First-principles data

Compound, Symmetry, Method, Remark, Result
CdGaSbTe, R3m, r2SCAN+rVV10, -, "a-axis lattice thermal conductivity at 300 K (r2SCAN, phonon BTE) 7.38 W/(m K); b-axis lattice thermal conductivity at 300 K from the Boltzmann transport equation with r2SCAN 7.38 W/(m K); κ_ph ∥ c (300 K, BTE, r2SCAN) 5.85 W/(m K); mean free path above which phonons carry half of the heat at 300 K (Boltzmann transport, r²SCAN) 52.3 nm; average lattice thermal conductivity κ_L at 300 K without isotope scattering (Boltzmann transport equation, r2SCAN) 7.00 W/(m K); relative weight of four-phonon processes in the scattering of heat-conducting phonons at 300 K (r2SCAN Boltzmann transport) 21.3 %"
ZnInAsTe, R3m, r2SCAN+rVV10, -, "a-axis lattice thermal conductivity at 300 K (r2SCAN, phonon BTE) 13.23 W/(m K); b-axis lattice thermal conductivity at 300 K from the Boltzmann transport equation with r2SCAN 13.23 W/(m K); κ_ph ∥ c (300 K, BTE, r2SCAN) 10.55 W/(m K); mean free path above which phonons carry half of the heat at 300 K (Boltzmann transport, r²SCAN) 199.4 nm; average lattice thermal conductivity κ_L at 300 K without isotope scattering (Boltzmann transport equation, r2SCAN) 12.53 W/(m K); relative weight of four-phonon processes in the scattering of heat-conducting phonons at 300 K (r2SCAN Boltzmann transport) 15.0 %"
ZnBeSe₂, I4̄2d, r²SCAN, -, "a-axis lattice thermal conductivity at 300 K (r2SCAN, phonon BTE) 17.76 W/(m K); b-axis lattice thermal conductivity at 300 K from the Boltzmann transport equation with r2SCAN 17.76 W/(m K); κ_ph ∥ c (300 K, BTE, r2SCAN) 18.15 W/(m K); mean free path above which phonons carry half of the heat at 300 K (Boltzmann transport, r²SCAN) 170.5 nm; average lattice thermal conductivity κ_L at 300 K without isotope scattering (Boltzmann transport equation, r2SCAN) 19.16 W/(m K); relative weight of four-phonon processes in the scattering of heat-conducting phonons at 300 K (r2SCAN Boltzmann transport) 7.8 %"
HgCdTeSe, R3m, r2SCAN+rVV10, without scattering by electrons, "a-axis lattice thermal conductivity at 300 K (r2SCAN, phonon BTE) 0.94 W/(m K); b-axis lattice thermal conductivity at 300 K from the Boltzmann transport equation with r2SCAN 0.94 W/(m K); κ_ph ∥ c (300 K, BTE, r2SCAN) 0.73 W/(m K); average lattice thermal conductivity κ_L at 300 K without isotope scattering (Boltzmann transport equation, r2SCAN) 0.87 W/(m K); largest principal value of the r2SCAN BTE lattice thermal conductivity tensor at 300 K 0.94 W/(m K)"
HgIn₄As₄Se, R3m, r2SCAN+rVV10, without scattering by electrons, "a-axis lattice thermal conductivity at 300 K (r2SCAN, phonon BTE) 3.58 W/(m K); b-axis lattice thermal conductivity at 300 K from the Boltzmann transport equation with r2SCAN 3.58 W/(m K); κ_ph ∥ c (300 K, BTE, r2SCAN) 1.06 W/(m K); average lattice thermal conductivity κ_L at 300 K without isotope scattering (Boltzmann transport equation, r2SCAN) 2.75 W/(m K); largest principal value of the r2SCAN BTE lattice thermal conductivity tensor at 300 K 3.58 W/(m K)"
Lu2Hf2O7, C2/m, r²SCAN, -, "a-axis lattice thermal conductivity at 300 K (r2SCAN, phonon BTE) 4.64 W/(m K); b-axis lattice thermal conductivity at 300 K from the Boltzmann transport equation with r2SCAN 4.10 W/(m K); κ_ph ∥ c (300 K, BTE, r2SCAN) 3.97 W/(m K); mean free path above which phonons carry half of the heat at 300 K (Boltzmann transport, r²SCAN) 32.4 nm; average lattice thermal conductivity κ_L at 300 K without isotope scattering (Boltzmann transport equation, r2SCAN) 4.24 W/(m K); relative weight of four-phonon processes in the scattering of heat-conducting phonons at 300 K (r2SCAN Boltzmann transport) 17.0 %"
MgZn₂Te₃, Cc, r²SCAN, -, "a-axis lattice thermal conductivity at 300 K (r2SCAN, phonon BTE) 12.43 W/(m K); b-axis lattice thermal conductivity at 300 K from the Boltzmann transport equation with r2SCAN 11.57 W/(m K); κ_ph ∥ c (300 K, BTE, r2SCAN) 12.14 W/(m K); mean free path above which phonons carry half of the heat at 300 K (Boltzmann transport, r²SCAN) 406.5 nm; average lattice thermal conductivity κ_L at 300 K without isotope scattering (Boltzmann transport equation, r2SCAN) 12.25 W/(m K); Γ_4ph/Γ_total of heat-carrying phonons (r2SCAN, 300 K) 18.8 %"
CaI₂ (calcium iodide), P3̄m1, r2SCAN+rVV10, -, "a-axis lattice thermal conductivity at 300 K (r2SCAN, phonon BTE) 3.04 W/(m K); b-axis lattice thermal conductivity at 300 K from the Boltzmann transport equation with r2SCAN 3.04 W/(m K); κ_ph ∥ c (300 K, BTE, r2SCAN) 0.72 W/(m K); mean free path above which phonons carry half of the heat at 300 K (Boltzmann transport, r²SCAN) 17.8 nm; average lattice thermal conductivity κ_L at 300 K without isotope scattering (Boltzmann transport equation, r2SCAN) 2.28 W/(m K); relative weight of four-phonon processes in the scattering of heat-conducting phonons at 300 K (r2SCAN Boltzmann transport) 16.7 %"
MgCdTe₂, P4̄m2, r2SCAN+rVV10, -, "a-axis lattice thermal conductivity at 300 K (r2SCAN, phonon BTE) 5.51 W/(m K); b-axis lattice thermal conductivity at 300 K from the Boltzmann transport equation with r2SCAN 5.51 W/(m K); κ_ph ∥ c (300 K, BTE, r2SCAN) 4.85 W/(m K); mean free path above which phonons carry half of the heat at 300 K (Boltzmann transport, r²SCAN) 110.6 nm; average lattice thermal conductivity κ_L at 300 K without isotope scattering (Boltzmann transport equation, r2SCAN) 5.40 W/(m K); relative weight of four-phonon processes in the scattering of heat-conducting phonons at 300 K (r2SCAN Boltzmann transport) 24.0 %"
RaMg₂Sb₂O₈, R3̄, r²SCAN, -, "a-axis lattice thermal conductivity at 300 K (r2SCAN, phonon BTE) 1.91 W/(m K); b-axis lattice thermal conductivity at 300 K from the Boltzmann transport equation with r2SCAN 1.91 W/(m K); κ_ph ∥ c (300 K, BTE, r2SCAN) 1.03 W/(m K); mean free path above which phonons carry half of the heat at 300 K (Boltzmann transport, r²SCAN) 2.9 nm; average lattice thermal conductivity κ_L at 300 K without isotope scattering (Boltzmann transport equation, r2SCAN) 1.63 W/(m K); relative weight of four-phonon processes in the scattering of heat-conducting phonons at 300 K (r2SCAN Boltzmann transport) 15.8 %"
ThNiSn, F4̄3m, r2SCAN+rVV10, -, "a-axis lattice thermal conductivity at 300 K (r2SCAN, phonon BTE) 7.04 W/(m K); b-axis lattice thermal conductivity at 300 K from the Boltzmann transport equation with r2SCAN 7.04 W/(m K); κ_ph ∥ c (300 K, BTE, r2SCAN) 7.04 W/(m K); mean free path above which phonons carry half of the heat at 300 K (Boltzmann transport, r²SCAN) 31.0 nm; average lattice thermal conductivity κ_L at 300 K without isotope scattering (Boltzmann transport equation, r2SCAN) 7.15 W/(m K); relative weight of four-phonon processes in the scattering of heat-conducting phonons at 300 K (r2SCAN Boltzmann transport) 7.0 %"
Zn₂Si₂SbAs₃, C2, r²SCAN, -, "a-axis lattice thermal conductivity at 300 K (r2SCAN, phonon BTE) 16.41 W/(m K); b-axis lattice thermal conductivity at 300 K from the Boltzmann transport equation with r2SCAN 15.77 W/(m K); κ_ph ∥ c (300 K, BTE, r2SCAN) 17.39 W/(m K); mean free path above which phonons carry half of the heat at 300 K (Boltzmann transport, r²SCAN) 223.4 nm; average lattice thermal conductivity κ_L at 300 K without isotope scattering (Boltzmann transport equation, r2SCAN) 17.08 W/(m K); relative weight of four-phonon processes in the scattering of heat-conducting phonons at 300 K (r2SCAN Boltzmann transport) 9.5 %"